Computed values

According to r²SCAN-D4//ωB97X-D3(BJ), dissociative electron attachment to gas-phase AlCl2(NC4H8) forming NC4H8⁻ and AlCl2 (ligand: pyrrolidino) (remark: not checked against measurements) has a thermochemical threshold at 0 K of 3.18 eV.